First-principles data

Within rev-vdW-DF2, PH3 adsorbed on Rh(100) is found to have a minimum adsorbate–surface P–Rh distance of 2.23 angstrom and a phosphorus–hydrogen bond length in the adsorbate of 1.42 angstrom.